Calculations on InGaZnO4 (R3m) with Mn on 11.1% of the Ga sites (1.4×10²¹ cm⁻³) (crystal with Ga and Zn in separate layers, periodic array of neutral dopants, at the undoped r2SCAN lattice, no spin-orbit coupling) with TASK on r2SCAN geometries (remark: not checked against measurements) yield a theoretical band center of the majority-spin Mn d states within the gap relative to E_VBM of 2.04 eV, a theoretical majority-spin in-gap Mn d level, bottom relative to E_VBM of 1.99 eV, a theoretical maximum energy of the majority-spin Mn d-derived gap states above the VBM of 2.06 eV, a fractional occupation of the majority-spin Mn d level within the gap of 0.0 % and a Mn weight of the majority-spin Mn d level in the band gap of 58 %.